Calculated properties

crystal & symmetry & theory & magnetic moment [μB per atom] \\
\hline
monoclinic GeAs & C2/m & rev-vdW-DF2 & 0.00 \\